First-principles data

KAuS₃ (space group #15)
functional: HSE06 hybrid DFT
minimum optical phonon frequency ω_min at the Γ point (imaginary modes negative): -28.89 cm⁻¹

YPd2Sn (space group Fm-3m), at 2.5 GPa
functional: HSE06 hybrid DFT
minimum optical phonon frequency ω_min at the Γ point (imaginary modes negative): 63.22 cm⁻¹